First-principles data

[G0W0@ωB97X-D3(BJ)//ωB97X-D3(BJ)] gaseous Mo(MeCp)(NO), name: (methylcyclopentadienyl)(nitrosyl)molybdenum (remark: not checked against measurements; a ground state's spin is unsure): BE of occupied level 25 (levels counted from the highest, degeneracies grouped) = 21.7 eV, BE of occupied level 26 (levels counted from the highest, degeneracies grouped) = 22.8 eV, BE of occupied level 27 (levels counted from the highest, degeneracies grouped) = 24.1 eV, BE of occupied level 28 (levels counted from the highest, degeneracies grouped) = 27.2 eV, BE of occupied level 29 (levels counted from the highest, degeneracies grouped) = 33.2 eV
[LC-ωPBE-D3(BJ)/SMD//B3LYP-D4] wet-etch step in which HCl in water breaks the Al-N bond of the AlN cluster model AlF₂(H₂O)-NHAl(OH)₂(H₂O), explicit solvation by 3 extra waters, 1 molar etchant in preassociated form, bond from metal to entering group formed first (remark: this method missed its lab check; includes the metal's uptake of water; the metal may hold too few waters; forms with a further bridge, which can be much lower, were left out): G(reactant complex) − G(separated reactants) at 25 °C = -38.8 kJ/mol, free energy of TS1 (Al–Cl formation with H transfer) relative to the isolated reactants at 25 °C = -6.9 kJ/mol, ΔG of the intermediate vs. separated reactants (bond intact, new ligand other than H2O on the metal, 25 °C) = -26.3 kJ/mol, Gibbs free energy change ΔG on going from the separated reactants to the second TS (Al–N scission) at 25 °C = 33.8 kJ/mol, Gibbs free energy of the product complex relative to the separated reactants at 25 °C = -75.9 kJ/mol
[r2SCAN+rVV10] orthorhombic Sb2Se3 (Pnma), Cu on Sb's site, on the 4c site with 5 Se neighbours at a mean 2.84 Å (remark: the spin is unsure; this charge state isn't settled): m_loc(Cu), q = -1, PAW-sphere projection = 0.30 μ_B
[HISS] B4 ZnO, Te on the O site, overall spin moment 0 μB when the defect charge is +4, 1 μB when it is +3, metastable arrangement when it is +3 (remark: the same atoms are lower as another defect; a lower electronic state was found; one charge is never the lowest (negative U); an unsure charge correction; such values missed their lab check): vertical emission energy for radiative electron capture at charge state +4 = 1.08 eV, E_abs for hole photoemission to the valence band from q = +4 (vertical) = 2.38 eV
[r2SCAN with half a core hole] amorphous In-Ga-Zn-O (In:Ga:Zn = 2:3:1), O atom (of a hydroxyl; neighbours Ga at 1.91 Å (which has 4 O), In at 2.25 Å (5 O), Zn at 2.45 Å (5 O); H at 0.982 Å; 0.98 Å from the defect) at interstitial H (charge +1; as a hydroxyl; nearest metals Ga at 2.5 Å, In at 2.7 Å, In at 2.9 Å, Zn at 3.1 Å and Ga at 3.1 Å), broadened by 1 eV, energy scale aligned to the experimental peak of ZnO (remark: such values missed their lab check; a learned potential made the glass): O K-edge absorption onset at a cross section of 0.25 Mb = 533.66 eV, spectral centroid E_c of the oxygen K-edge absorption in the range 528 to 548 eV = 540.10 eV, O K-edge NEXAFS peak energy (sole peak) = 539.3 eV
[r2SCAN ΔSCF on r2SCAN+rVV10 geometries] (101) surface of α-cristobalite SiO₂ with a single-silanol density of 4.9 nm⁻², Sb atom (in HIOSb; bonded to O and I, and to O of the surface) of the adsorbed product of the step O-SbI2* + H2O → O-SbI(OH)* + HI (earlier: SbI3 binds at O-H and loses I as HI), adsorbed at a surface density of 0.61 × 10¹⁴ per cm² (remark: not checked against measurements; the product may have lower forms): initial-state contribution to the antimony 3d5/2 chemical shift from antimony with 3 bonded iodine neighbours in SbI₃ vapour = 0.19 eV
[r²SCAN] Cr at the Cu(111)/TaN(0001) coincidence interface with N-terminated WC-type TaN, substituting on the most open Cu site, one solute atom per 0.66 nm², matched at 4:3 surface cells, rotated by 30°, TaN strained by -0.6% and -0.6% (remark: not checked against measurements; an idealized interface, with no sites tried inside the TaN; the two sides sheared, so it depends on the coverage): E_seg relative to a substitutional site in bulk Cu (negative if bound) = -0.01 eV
[PBEsol ΔSCF on r2SCAN+rVV10 geometries] uncovered (111) face of palladium, I atom (bonded to 3 Pd of the surface; one of 2 alike) of reacted SiH2I2 (split into SiH (on Pd), H (on Pd) and 2 × I (on Pd)), adsorbed at a surface density of 0.95 × 10¹⁴ per cm² (remark: not checked against measurements; other products may be lower): I 3d5/2 binding energy shift relative to I bonded to Si in gas-phase SiH₂I₂ (work function of the adsorbate-free surface added) = -1.91 eV
[r²SCAN] amorphous In-Ga-Zn-O (In:Ga:Zn = 3:2:1), O atom (bonded to 2 Ga and 1 Zn; 3.80 Å from the defect) at interstitial H (charge -1; as H on metal; nearest metals In at 1.8 Å, In at 1.9 Å, In at 2.7 Å, In at 3.0 Å and Zn at 3.2 Å) (remark: such values missed their lab check; a learned potential made the glass; usually not the lowest form at this charge): NQCC C_Q for ¹⁷O = 5.45 MHz, EFG tensor asymmetry = 0.17
[RPBE] Ru substituting for Sc at the coincidence interface of Al₃Sc(111) with Ti-terminated TiN(111), one solute per 0.87 nm² of interface, lattice-matched at 1:4 surface cells with a 0° twist, mismatch strain of -3.4% and -3.4% taken up by TiN (remark: not checked against measurements; an idealized interface, with no sites tried inside the TiN): lowest segregation energy, referenced to a substitutional site in bulk Al₃Sc (negative values favour segregation) = -1.17 eV
[r2SCAN+rVV10] clean Rh(111) surface after uptake of 4.0 F atoms/nm², reaction 1/2 F2(g) → F(surface), cell area 0.75 nm² (remark: this method missed its lab check; r2SCAN+rVV10's magnetism here may be an artefact): average ΔE of reaction over the coverage range from zero to the present coverage = -2.88 eV, mean differential reaction energy over the coverage step from 1.3 per nm² to this coverage = -2.89 eV
[r2SCAN + T-matrix and Boltzmann transport] diamond cubic Si (Fd3̄m), Ta interstitial, +2 charge state with 3 unpaired e⁻, excluding scattering by free carriers (remark: this method missed its lab check on dopants that give free carriers; leaves out scattering by the defect's spin or reorientation; rough, as it's largely extrapolated to long waves): lattice part of the thermal conductivity at 300 K with 1 × 10²¹ defects per cm³ = 13.8 W/m·K
[r2SCAN on HSE06 geometries] 3C-GaP, Pt on the Ga site, charge -2, spin 1/2, about Cs symmetry, nucleus: Ga with 4 P at 2.32 to 2.38 Å, 3.72 Å from the atom with the most spin, mean of 3 alike: spin density integrated over the atom's Voronoi cell = 0.024 electrons
[r2SCAN on r2SCAN+rVV10 geometries] OH-terminated m-HfO₂(1̄11) (terminal OH: 2.3 nm⁻², bridging OH: 2.3 nm⁻²), surface Hf atom (bonded to 6 O, and to N of the adsorbate; 1.8 Å below the adsorbate-free surface's top heavy atom; one of 2 alike) beside the adsorbed product of the step O-H* + Sb(NMe2)3 → O-Sb(NMe2)2* + HNMe2, adsorbed at a surface density of 0.76 × 10¹⁴ per cm² (remark: the product may have lower forms; less sure, as electrons probably drifted into a level that the hole pulls down): QTAIM charge of Hf in the presence of the core hole, including the hole's charge = 2.78 e
[r2SCAN-D4/SMD//B3LYP-D4] aqueous cleavage of the Si-O bond of Si(OH)3-OC2H5 (a cluster model of deposited SiO2) by water, model with 3 extra explicit waters, reacting associatively in pure water (remark: this method missed its lab check; in ωB97M-V/SMD it lies below a neighboring minimum, so is no barrier from that side): G(TS2, 2 H transfers) − G(separated reactants) at 25 °C = 72.4 kJ/mol, ΔG‡ of TS3 (step with 2 H transfers) with respect to the separated reactants at 25 °C = 73.1 kJ/mol, ΔG_TS4 relative to the sum of the isolated reactants (Si-O scission, T = 25 °C) = 51.5 kJ/mol
[GGA-PBEsol] hydroxylated monoclinic ZrO2(-111), with 4.5 bridging OH per nm², band of the bend of OH bonded to two Zr (the lower in wavenumber of 2 such; one mode per cell) at the reacting site before the step O-H* + O-HfCl3* → (O)2HfCl2* + HCl (earlier: HfCl4 binds at O-H and loses Cl as HCl), 1.3 nm² cell (remark: such values missed their lab check in r2SCAN+rVV10): ω_harm = 744 cm^-1
[r²SCAN] amorphous In-Ga mixed oxide with a molar In-to-Ga ratio of 1:1, In atom (bonded to 4 O; to 5 O without the defect; 3.68 Å from the defect) at an O vacancy (charge +2; the missing O was bonded to 1 In and 2 Ga; nearest metals In at 2.4 Å, Ga at 2.9 Å, In at 3.3 Å, Ga at 3.4 Å and Ga at 3.5 Å) (remark: such values missed their lab check, which had only other elements; a learned potential made the glass; includes a lasting rearrangement of the glass; the sign means little, as η is near 1): ¹¹⁵In nuclear quadrupole coupling constant (C_Q) = 256 MHz, EFG tensor asymmetry = 0.94
[optB88-vdW//rev-vdW-DF2] N adsorbed as a single atom on CoAl(110) with Al/Co termination and 6.6 AlCl units per nm² preadsorbed, A = 0.91 nm² (remark: the same calculation in rev-vdW-DF2 missed its lab check on clean surfaces): energy of formation from NH₃(g) and H₂(g) = 0.47 eV, change in adsorption energy relative to the clean surface (positive = weaker binding) = 0.45 eV
[ωB97M-V//ωB97X-D3(BJ)] gaseous Mo((CH3)3CN)2Cl: 2S + 1 of the lowest-energy spin state = 2
[RPBE on rescaled r2SCAN geometries] TiSi₂ (Cmcm), V_Ti–C complex, 3 Si and 2 Ti around the carbon atom (remark: not checked against measurements): binding energy E_b between the vacancy and the C interstitial (zero-point vibrations omitted, positive if binding is favourable) = 0.53 eV, vacancy trap binding energy for the carbon interstitial (attraction positive, r2SCAN ZPVE included) = 0.52 eV
[r2SCAN+rVV10] one Si atom on free-standing graphene with a divacancy rebuilt as three pentagons and three heptagons (remark: barely checked against measurements): energy released on binding the free atom at its most stable site = 3.19 eV, ΔE vs a pristine-sheet adatom (deepest site) = -2.62 eV
[optB88-vdW//rev-vdW-DF2] reaction TiI4(g) + 1/2 H2(g) + NH3(g) → TiN(s) + 4 HI(g) (remark: this method missed its lab check, putting depositions too far uphill): electronic energy change of the reaction, ΔE = 1.65 eV, Gibbs free energy of reaction at 200 °C and 1 bar partial pressure of each gas = 0.42 eV, Gibbs free energy of reaction at 300 °C and 1 bar partial pressure of each gas = 0.25 eV, Gibbs free energy of reaction at 400 °C and 1 bar partial pressure of each gas = 0.08 eV
[r2SCAN on HSE06 geometries] ordered Hf₀.₅Zr₀.₅O₂ (Pc), Y on the Hf site, polar orthorhombic phase, Hf and Zr in alternate (001) planes, charge +1, spin 1, about C1 symmetry, nucleus: Zr with 7 O at 2.06 to 2.24 Å, 4.21 Å from the atom with the most spin (remark: a lower, rearranged state exists; the defect's images may have set the spin's place; the isotropic part lacks core polarization; in a test radical the isotropic part was over 25% off the all-electron value): b(⁹¹Zr) (axial hf coupling, A∥ = a + 2b) = -0.24 MHz
[HSE06 on r2SCAN+rVV10 geometries] Hf₀.₅Zr₀.₅O₂ (polar orthorhombic Pca2₁) doped with Er on 6.25% of the cation sublattice and charge-balanced by vacancies on 1.56% of O sites, epitaxial constraint: polar phase (001), biaxial strain 0%, orientation of lowest energy for this phase, 1 SQS, Hf₁₅Zr₁₅Er₂O₆₃ (remark: not checked against measurements; 4f levels left out): calculated bandgap energy (counting any defect levels) = 4.90 eV